DFT results

[PBEsol] Sn5BiSe6 in C2/m, no. 12, Al substituting for Sn (site 3 of 3), 1 of 20 replaced (remark: doubtful: it relaxed to a cell whose proportions differ from the given one's by over 8%): substitution energy = 0.11 eV
[r2SCAN] Zr2PdGe2 in C2/m, no. 12, Si substituting for Ge (next to 1 Ge, 3 Pd and 5 Zr), 1 of 12 replaced: substitution energy = -0.43 eV
[MS0] cubic hafnium(IV) nitride in I-43d, no. 220, Bi substituting for Hf, 1 of 12 replaced (remark: doubtful: it includes the strain energy of another functional's geometry): substitution energy = 8.26 eV
[rVV10] Hf3S4Te2 in C2/m, no. 12, Nb substituting for Hf (5-fold site), 1 of 9 replaced: substitution energy = 2.03 eV
[PBEsol] MgCdSSe in Cm, no. 8, Cu substituting for Mg (next to 1 S and 3 Se), 1 of 8 replaced: substitution energy = 2.84 eV
[LDA] HfCo5 in F-43m, no. 216, Rh substituting for Co (16-fold site), 1 of 20 replaced (remark: doubtful: it includes the strain energy of another functional's geometry): substitution energy = -0.67 eV
[MACE-MPA-0 (machine-learned potential)] Ag2SnBiTe4 in P2/m, no. 10, Sb substituting for Bi, 1 of 4 replaced: substitution energy = 0.27 eV
[r2SCAN+rVV10+SOC] NaBGeO4 in I-4, Zn substituting for Na, 1 in 8 (remark: doubtful: it includes the strain energy of another functional's geometry): substitution energy = 3.96 eV